Calculations on the gas-phase reaction Cu(thd)2 + NH3 → Cu(NH2)(thd) + Hthd (thd: 2,2,6,6-tetramethyl-3,5-heptanedionato) with ωB97M(2)//PBE0-D3(BJ) (remark: not checked against measurements) yield a molar enthalpy of reaction, Δ_rH_m, at 298 K of 106.9 kJ/mol.
Calculations on the gas-phase reaction Al(OEt)3 + NH3 → Al(NH2)(OEt)2 + EtOH with r2SCAN-D4//PBE0-D3(BJ) (remark: not checked against measurements) yield a molar enthalpy of reaction, Δ_rH_m, at 298 K of 45.6 kJ/mol.
Calculations on the gas-phase reaction Ir(EtCp)(chd) → Ir(chd) + EtCp (chd: 1,3-cyclohexadiene) with CCSD(T)//PBE0-D3(BJ) (remark: not checked against measurements) yield a 298 K enthalpy of reaction of 528.0 kJ/mol.
With PBE0-D3(BJ), we obtain for the gas-phase reaction SiF(CH3)3 → Si(CH2)(CH3)2 + HF (remark: not checked against measurements) a 298 K enthalpy of reaction of 360.9 kJ/mol and a reaction entropy change, ΔS_r, at 298 K and 1 bar of 147 J/(mol K).
With PBE0-D3(BJ), we obtain for the gas-phase reaction CH2CHCHO → CH2CHCO + H a 298 K enthalpy of reaction of 349.8 kJ/mol and a reaction entropy change, ΔS_r, at 298 K and 1 bar of 122 J/(mol K).
Calculations on the gas-phase reaction SiCl3(NEt2) → SiCl3(NHEt) + C2H4 with CCSD(T)//PBE0-D3(BJ) (remark: not checked against measurements) yield a molar enthalpy of reaction, Δ_rH_m, at 298 K of 72.4 kJ/mol.
With r2SCAN+rVV10//PBE0-D3(BJ), we obtain for the gas-phase reaction MoOCl2 → MoCl2 + O (remark: not checked against measurements) a 298 K enthalpy of reaction of 662.4 kJ/mol.
With RPBE//PBE0-D3(BJ), we obtain for the gas-phase reaction CH2CHI → C2H2 + HI (remark: not checked against measurements) a 298 K enthalpy of reaction of 125.7 kJ/mol.